DFT results

crystal; case; functional; remark; isotropic ¹³C hyperfine coupling a [MHz]; axial ¹³C hyperfine coupling b (A∥ = a + 2b) [MHz]
4H-SiC; tungsten on the silicon site, 4H polytype, charge 0, spin 1, on the quasi-cubic site of Si, about C3v symmetry, nucleus: C with 4 Si at 1.88 to 1.89 Å, 4.34 Å from the atom with the most spin, mean of 6 alike; r2SCAN on HSE06 geometries; in a test radical the isotropic part was over 25% off the all-electron value; 2.48; 0.34
diamond (C); substitutional aluminum, charge +1, spin 1, about C3v symmetry, nucleus: C with 4 C at 1.53 to 1.54 Å, 3.73 Å from the atom with the most spin, mean of 6 alike; r2SCAN on HSE06 geometries; "probably depends on the cell's size; in a test radical the isotropic part was over 25% off the all-electron value"; 1.25; 0.93